* monoclinic O2Zr [P2_1/c], Li dopant on a Zr site, charge -1, atom: Li with 5 O at 1.96 to 2.32 Å, part of the defect: PBEsol ΔSCF on r²SCAN geometries (remark: such values missed their lab check, which had only other elements) core-level Li 1s binding-energy shift (relative to Li on Zr's site at charge -3) 0.35 eV
* wurtzite BeO, Li–F complex (Li_Be–F_O), charge 0, atom: Li with 3 O at 1.79 to 1.80 Å and 1 F at 1.85 Å, part of the defect: PBEsol ΔSCF on r²SCAN geometries (remark: such values missed their lab check, which had only other elements) core-level Li 1s binding-energy shift (relative to Li on Be's site at charge -1) 1.31 eV
* diamond-cubic Ge [Fd-3m], Sn on Ge's site next to interstitial Li, at the measured lattice, charge +1, atom: Li with 9 Ge at 2.53 to 2.88 Å and 1 Sn at 2.89 Å, part of the defect: r²SCAN ΔSCF (remark: such values missed their lab check, which had only other elements; one k-point can split like atoms by about 0.3 eV) core-level Li 1s binding-energy shift (relative to interstitial Li at charge +1) -0.01 eV, initial-state part of the Li 1s shift (relative to interstitial Li at charge +1) 0.00 eV, final-state (screening) part of the Li 1s shift (relative to interstitial Li at charge +1) -0.01 eV